Within r²SCAN, neutral interstitial H in CsCl-type potassium bromide (32 atoms per supercell) is found to have a largest shift of a host atom of 0.261 Å. A neutral O vacancy (3-fold site) in bridgmanite (magnesium metasilicate) (Pnma) (40 atoms per supercell) was studied in PBEsol, where its largest shift of a host atom equals 0.116 Å. Within PBE, a neutral In interstitial in InGa3S6 (R3) (30 atoms per supercell) is found to have a largest shift of a host atom of 0.569 Å. Within PBE, neutral interstitial Cu in SnSi4C5 (P3m1) (30 atoms per supercell) is found to have a largest shift of a host atom of 0.143 Å. Within PBE, a neutral N interstitial in In5AlN6 (P3m1) (36 atoms per supercell) is found to have a largest shift of a host atom of 0.726 Å. A neutral Na interstitial in Na2Zn3Te4 (P-43m) (36 atoms per supercell) was studied in PBEsol (remark: doubtful: the cells may differ in a second way, such as a distortion that only some of them made, so their differences needn't come from the stated change), where its largest shift of a host atom equals 2.545 Å. A neutral C vacancy (next to 1 Si) in SnSiC2 (P3m1) (32 atoms per supercell) was studied in PBEsol, where its largest shift of a host atom equals 0.097 Å. A neutral O interstitial in MnZn4Te5 (Cm) (30-atom cell) was studied in PBE, where its largest shift of a host atom equals 0.620 Å. Neutral interstitial Li in In2AlGaS6 (R3) (30 atoms per supercell) was studied in PBEsol, where its largest shift of a host atom equals 0.356 Å. Within PBE, a neutral F interstitial in ZnAl2S4 (Fd-3m) (28-atom cell) is found to have a largest shift of a host atom of 0.118 Å. A neutral In interstitial in InAl3O6 (R3) (40 atoms per supercell) was studied in PBE, where its largest shift of a host atom equals 0.480 Å. Within PBE, a neutral F interstitial in delafossite AgInO2 (R-3m) (28-atom cell) is found to have a largest shift of a host atom of 0.343 Å. A neutral Al interstitial in Al4PAs3 (Amm2) (64-atom cell) was studied in r²SCAN, where its largest shift of a host atom equals 0.205 Å. Within PBEsol, neutral interstitial F in cotunnite-type calcium dihydride (24 atoms per supercell) is found to have a largest shift of a host atom of 2.609 Å. A neutral H interstitial in WReO6 (P4/mmm) (32-atom cell) was studied in PBEsol, where its largest shift of a host atom equals 0.147 Å. A neutral Cs interstitial in Cs3BiSbBr9 (P3m1) (28 atoms per supercell) was studied in PBE, where its largest shift of a host atom equals 1.450 Å. Neutral interstitial Cu in SnGeSeTe (R3m) (28 atoms per supercell) was studied in PBE, where its largest shift of a host atom equals 0.607 Å. Within PBEsol, a neutral Ge interstitial in GeSi5N8 (Pm) (28 atoms per supercell) is found to have a largest shift of a host atom of 0.149 Å. Neutral interstitial O in elemental silicon-I (32 atoms per supercell) was studied in PBE, where its largest shift of a host atom equals 0.414 Å. Within PBE, a neutral Cl vacancy (4-fold site) in KLaCl4 (R-3m) (24 atoms per supercell) is found to have a largest shift of a host atom of 0.187 Å. Within PBE, neutral interstitial H in CaPbTe2 (P4/mmm) (32 atoms per supercell) is found to have a largest shift of a host atom of 0.397 Å. Neutral interstitial B in palladium (Pd) (I4/mmm) (27-atom simulation cell, +1% equibiaxial strain parallel to (001)) was studied in PBEsol, where its largest shift of a host atom equals 0.097 Å. Within LDA, a neutral Pt interstitial in platinum (Pt) (R-3m) (27-atom simulation cell, +2.4% equibiaxial strain parallel to (111)) is found to have a largest shift of a host atom of 0.417 Å. A neutral N interstitial in InAl4N5 (R-3m) (40-atom cell) was studied in r²SCAN, where its largest shift of a host atom equals 0.724 Å. Within PBEsol, a neutral H interstitial in AuSn4 (C2/c) (30-atom cell) is found to have a largest shift of a host atom of 0.394 Å. Within r2SCAN+D3(BJ), neutral interstitial Cu in α-gallium germanium telluride (24 atoms per supercell) is found to have a largest shift of a host atom of 0.132 Å. A neutral Ru interstitial in BaSrRu2O6 (Amm2) (30 atoms per supercell) was studied in PBEsol, where its largest shift of a host atom equals 0.462 Å. Within PBEsol, neutral interstitial F in Si2CGe (P3m1) (36 atoms per supercell) is found to have a largest shift of a host atom of 0.091 Å. Within LDA, neutral interstitial H in quartz-type germanium oxide (27 atoms per supercell) is found to have a largest shift of a host atom of 0.435 Å. Within PBE, neutral interstitial O in wurtzite magnesium telluride (36 atoms per supercell) is found to have a largest shift of a host atom of 0.861 Å. A neutral Ge interstitial in Sc2Ge2Te5 (P-3m1) (36 atoms per supercell) was studied in rev-vdW-DF2, where its largest shift of a host atom equals 0.239 Å. Within r²SCAN, a neutral N interstitial in YSc3AlN5 (Cm) (30 atoms per supercell) is found to have a largest shift of a host atom of 0.660 Å.